First-principles data

Task: estimate the HSE06 result for trigonal La₇LuTi₈Sb₈O₄₈ (P312).
Answer: total magnetic moment per atom 0.00 μB per atom

Task: estimate the HSE06 result for orthorhombic AgZnInSe₃ (C222₁).
Answer: total magnetic moment per atom 0.00 μB per atom

Q: What does r2SCAN give for a (111) slab of tetragonal Mg₃HfRh₄ (P4/mmm)?
A: The surface energy γ is 2.07 J/m².

Q: What does r²SCANh give for triclinic La₁₇LuBi₆O₃₆ (P1)?
A: The average volume per atom is 17.9 Å3/atom.

Q: What does r²SCAN+rVV10 give for Cs3Pt2Hg7 (I4/mmm)?
A: The compression modulus is 30 GPa.

Q: What does r²SCAN+rVV10 give for orthorhombic BiCrO₃?
A: The E_form is -1.91 eV per atom.

Q: What does r2SCAN give for a (213̄0) slab of hexagonal AgAuAl₂O₄ (P6̄m2)?
A: The surface energy γ is 1.33 J/m².

Q: What does DD-r²SCANH with spin-orbit coupling give for orthorhombic TiGeO₄ (Cmmm)?
A: The E_g^dir − E_g (DD-r2SCANH) is 0.00 eV.